Calculated properties

* amorphous InGaZnO4 (cooled at 3 K/ps), In atom (neighbours O at 2.04, 2.09, 2.11, 2.18 and 2.27 Å; nearest metal Ga at 2.84 Å), defect-free, quenched sample 1: LAK ΔSCF on r2SCAN geometries (remark: not checked against measurements; a learned potential made the glass) core-level In 3d binding-energy shift (relative to its element's mean in the defect-free film) 0.21 eV
* In-Zn-O in the amorphous phase (In:Zn at. ratio 2:1), In atom (with a share of the trapped electrons; neighbours O at 2.20, 2.21, 2.27, 2.30 and 2.32 Å; nearest metal Zn at 2.91 Å; 2.67 Å from the defect) at interstitial H (charge -1; as a hydroxyl; nearest metals Zn at 2.3 Å, Zn at 2.5 Å, In at 2.7 Å, In at 2.9 Å and In at 2.9 Å): HSE06 ΔSCF on r2SCAN geometries (remark: not checked against measurements; a learned potential made the glass; it may ionize in a larger cell; metals trap two of the electrons, and in HSE06 such forms are almost never as stable as charge +1; includes a lasting rearrangement of the glass; without the cell's charged background, about 0.2 eV higher per unit of positive charge) core-level In 3d binding-energy shift (relative to its element's mean in the defect-free film) -0.86 eV
* amorphous phase of In-Ga-Zn-O with 3:2:1 cation stoichiometry, In atom (with a share of the trapped electrons; neighbours O at 2.04, 2.18, 2.19 and 2.50 Å; nearest metal Ga at 2.94 Å; 4.62 Å from the defect) at an O vacancy holding one H (charge -1; as H on metal; the missing O was bonded to 2 In and 2 Ga; nearest metals In at 2.0 Å, In at 2.3 Å, Ga at 2.3 Å, Ga at 2.3 Å and In at 2.9 Å): LAK ΔSCF on r2SCAN geometries (remark: not checked against measurements; a learned potential made the glass; it may ionize in a larger cell; metals trap two of the electrons, and in HSE06 such forms are almost never as stable as charge +1; without the cell's charged background, about 0.2 eV higher per unit of positive charge) core-level In 3d binding-energy shift (relative to its element's mean in the defect-free film) -0.98 eV
* amorphous In-Ga-Zn oxide (In:Ga:Zn = 2:3:1), In atom (with a share of the trapped electrons; neighbours O at 2.12, 2.14, 2.17 and 2.22 Å; nearest metal Ga at 2.75 Å; 3.86 Å from the defect) at interstitial H (charge -1; as a hydroxyl; nearest metals Ga at 2.5 Å, Ga at 2.7 Å, In at 2.8 Å, In at 3.0 Å and Ga at 3.2 Å): r2SCAN ΔSCF (remark: not checked against measurements; a learned potential made the glass; it may ionize in a larger cell; metals trap two of the electrons, and in HSE06 such forms are almost never as stable as charge +1; without the cell's charged background, about 0.2 eV higher per unit of positive charge) core-level In 3d binding-energy shift (relative to its element's mean in the defect-free film) -0.37 eV
* amorphous phase of In-Ga-Zn-O with 1:2:1 cation stoichiometry, In atom (with a share of the trapped electrons; neighbours O at 2.10, 2.16 and 2.35 Å; nearest metal Zn at 2.76 Å; 2.58 Å from the defect) at interstitial H (charge -1; as a hydroxyl; nearest metals Ga at 2.4 Å, Zn at 2.5 Å, Zn at 2.5 Å, In at 2.6 Å and Ga at 2.8 Å): r2SCAN ΔSCF (remark: not checked against measurements; a learned potential made the glass; metals trap two of the electrons, and in HSE06 such forms are almost never as stable as charge +1; without the cell's charged background, about 0.2 eV higher per unit of positive charge) core-level In 3d binding-energy shift (relative to its element's mean in the defect-free film) -0.32 eV
* amorphous phase of In-Ga-Zn-O with 5:1:3 cation stoichiometry, In atom (neighbours O at 2.05, 2.13, 2.22 and 2.30 Å; H at 1.89 Å; nearest metal Ga at 2.95 Å; 1.89 Å from the defect) at an O vacancy holding one H (charge +1; as H on metal; the missing O was bonded to 2 In and 1 Zn; nearest metals In at 2.1 Å, In at 2.1 Å, Zn at 2.2 Å, In at 3.2 Å and Zn at 3.2 Å): HSE06 ΔSCF on r2SCAN geometries (remark: not checked against measurements; a learned potential made the glass; without the cell's charged background, about 0.2 eV higher per unit of positive charge) core-level In 3d binding-energy shift (relative to its element's mean in the defect-free film) 0.86 eV
* amorphous phase of In-Ga-Zn-O with 4:2:3 cation stoichiometry, In atom (neighbours O at 2.08, 2.09, 2.17, 2.24, 2.37 and 2.40 Å; nearest metal In at 3.01 Å), pristine, quenched model 2: HSE06 ΔSCF on r2SCAN geometries (remark: not checked against measurements; a learned potential made the glass) core-level In 3d binding-energy shift (relative to its element's mean in the defect-free film) 0.21 eV
* amorphous phase of In-Ga-Zn-O with 4:1:1 cation stoichiometry, In atom (neighbours O at 2.09, 2.10, 2.12, 2.16 and 2.22 Å; nearest metal Zn at 3.12 Å; 2.29 Å from the defect) at an O vacancy (charge +2; the missing O was bonded to 4 In; nearest metals In at 2.3 Å, In at 2.3 Å, In at 2.5 Å, In at 2.6 Å and Ga at 3.7 Å): HSE06 ΔSCF on r2SCAN geometries (remark: not checked against measurements; a learned potential made the glass; without the cell's charged background, about 0.2 eV higher per unit of positive charge) core-level In 3d binding-energy shift (relative to its element's mean in the defect-free film) 0.48 eV
* In-Zn-O in the amorphous phase (In:Zn at. ratio 1:2), In atom (with a share of the trapped electrons; neighbours O at 2.12, 2.13, 2.25, 2.40 and 2.57 Å; nearest metal Zn at 2.68 Å; 3.93 Å from the defect) at interstitial H (charge -1; as a hydroxyl; nearest metals Zn at 2.4 Å, In at 2.4 Å, In at 2.8 Å, Zn at 3.0 Å and In at 3.0 Å): r2SCAN ΔSCF (remark: not checked against measurements; a learned potential made the glass; it may ionize in a larger cell; metals trap two of the electrons, and in HSE06 such forms are almost never as stable as charge +1; without the cell's charged background, about 0.2 eV higher per unit of positive charge) core-level In 3d binding-energy shift (relative to its element's mean in the defect-free film) -0.21 eV
* amorphous phase of In-Ga-Zn-O with 5:1:6 cation stoichiometry, In atom (with a share of the trapped electrons; neighbours O at 2.15, 2.19, 2.30 and 2.46 Å; nearest metal Zn at 2.64 Å; 4.89 Å from the defect) at interstitial H (charge -1; as a hydroxyl; nearest metals Zn at 2.1 Å, In at 2.4 Å, Zn at 2.5 Å, Zn at 2.6 Å and Zn at 2.9 Å): HSE06 ΔSCF on r2SCAN geometries (remark: not checked against measurements; a learned potential made the glass; the structure isn't a minimum in HSE06; it may ionize in a larger cell; metals trap two of the electrons, and in HSE06 such forms are almost never as stable as charge +1; includes a lasting rearrangement of the glass; without the cell's charged background, about 0.2 eV higher per unit of positive charge) core-level In 3d binding-energy shift (relative to its element's mean in the defect-free film) -0.69 eV
* amorphous In-Ga-Zn oxide (In:Ga:Zn = 1:1:2), In atom (with a share of the trapped electrons; neighbours O at 2.10, 2.15, 2.19 and 2.31 Å; nearest metal In at 2.80 Å; 2.64 Å from the defect) at interstitial H (charge -1; as a hydroxyl; nearest metals Ga at 2.4 Å, In at 2.6 Å, Zn at 2.9 Å, Ga at 3.1 Å and Ga at 3.3 Å): LAK ΔSCF on r2SCAN geometries (remark: not checked against measurements; a learned potential made the glass; metals trap two of the electrons, and in HSE06 such forms are almost never as stable as charge +1; includes a lasting rearrangement of the glass; without the cell's charged background, about 0.2 eV higher per unit of positive charge) core-level In 3d binding-energy shift (relative to its element's mean in the defect-free film) -0.43 eV
* amorphous phase of In-Ga-Zn-O with 3:1:1 cation stoichiometry, In atom (neighbours O at 2.09, 2.15, 2.17, 2.20 and 2.30 Å; nearest metal In at 3.20 Å), pristine, quenched model 3: HSE06 ΔSCF on r2SCAN geometries (remark: not checked against measurements; a learned potential made the glass) core-level In 3d binding-energy shift (relative to its element's mean in the defect-free film) 0.46 eV
* In-Ga-O in the amorphous phase (In:Ga at. ratio 3:1), In atom (neighbours O at 2.05, 2.05, 2.08 and 2.08 Å; nearest metal In at 3.38 Å; 2.23 Å from the defect) at an O vacancy (charge +2; the missing O was bonded to 3 In and 1 Ga; nearest metals In at 2.2 Å, Ga at 2.3 Å, In at 2.3 Å, In at 2.8 Å and Ga at 3.1 Å): LAK ΔSCF on r2SCAN geometries (remark: not checked against measurements; a learned potential made the glass; without the cell's charged background, about 0.2 eV higher per unit of positive charge) core-level In 3d binding-energy shift (relative to its element's mean in the defect-free film) 0.44 eV
* diamond cubic Si (space group Fd-3m), In on Si's site next to interstitial Li, charge 0, atom: In with 4 Si at 2.46 to 2.57 Å and 1 Li at 2.50 Å, part of the defect: HSE06 ΔSCF on r2SCAN geometries (remark: such values missed their lab check, which had only other elements; one k-point can split like atoms by about 0.3 eV) core-level In 3d binding-energy shift (relative to In on Si's site at charge -1) 0.59 eV
* amorphous In-Ga-Zn oxide (In:Ga:Zn = 2:1:1), In atom (neighbours O at 2.03, 2.04 and 2.09 Å; H at 1.75 Å; nearest metal Zn at 3.21 Å; 1.75 Å from the defect) at interstitial H (charge -1; as H on metal; nearest metals In at 1.7 Å, In at 2.1 Å, Zn at 2.5 Å, In at 3.2 Å and In at 3.4 Å): r2SCAN ΔSCF (remark: not checked against measurements; a learned potential made the glass; usually not the lowest form at this charge; includes a lasting rearrangement of the glass; without the cell's charged background, about 0.2 eV higher per unit of positive charge) core-level In 3d binding-energy shift (relative to its element's mean in the defect-free film) 0.14 eV
* amorphous In-Zn oxide (In:Zn = 5:1), In atom (with a share of the trapped electrons; neighbours O at 2.12, 2.16 and 2.32 Å; nearest metal In at 2.82 Å; 2.87 Å from the defect) at interstitial H (charge -1; as a hydroxyl; nearest metals In at 2.4 Å, In at 2.6 Å, In at 2.6 Å, In at 2.9 Å and In at 3.0 Å): HSE06 ΔSCF on r2SCAN geometries (remark: not checked against measurements; a learned potential made the glass; it may ionize in a larger cell; metals trap two of the electrons, and in HSE06 such forms are almost never as stable as charge +1; includes a lasting rearrangement of the glass; without the cell's charged background, about 0.2 eV higher per unit of positive charge) core-level In 3d binding-energy shift (relative to its element's mean in the defect-free film) -0.17 eV